Q: What does DFT (r2SCAN) give for cubic Cu3AsSe4 (No. 215)?
A: The lowest zone-center optical phonon frequency (negative if imaginary) is 62.91 1/cm.

Q: What does DFT (PBEsol) give for orthorhombic B2NP (No. 26) (biaxially strained by +2.4% in the (001) plane)?
A: The lowest zone-center optical phonon frequency (negative if imaginary) is 241.6 1/cm, the mean phonon thermal conductivity κph at a temperature of 300 K is 74.66 W/(m·K) and the directionally averaged lattice thermal conductivity at 300 K without isotope scattering is 79.12 W/(m·K).

Q: What does DFT (r2SCAN) give for tetragonal ordered CdS0.5Se0.5 (No. 141) (biaxially strained by +1.5% in the (001) plane, cell otherwise fixed)?
A: The lowest zone-center optical phonon frequency (negative if imaginary) is 40.25 1/cm.

Task: estimate the SevenNet-0 (machine-learned potential) result for rhombohedral CsZn2BO3Cl2 (No. 155) (biaxially strained by -1.5% in the (0001) plane, cell otherwise fixed).
Answer: lowest zone-center optical phonon frequency (negative if imaginary) 29.81 1/cm